Simulation summary

crystal  space group  functional  compression modulus [GPa]
AlCu4Zr  F-43m, #216  PET-OMat-S (machine-learned potential)  130
LaZr8  I4/mmm, #139  DFT (PBEsol)  82